First-principles data

adsorbate-free Ru(0001), reaction HfCl4 → HfCl3* + Cl* (dissociative adsorption), 1.01 nm² surface cell; r2SCAN+rVV10; ZPE correction to the activation barrier, relative to the adsorbed state: -0.01 eV; ZPE(TS) − ZPE(separated reactants): 0.01 eV; ΔZPE_ads before reaction: 0.02 eV; difference in zero-point energy between the product and the separated reactants (product minus reactants): 0.02 eV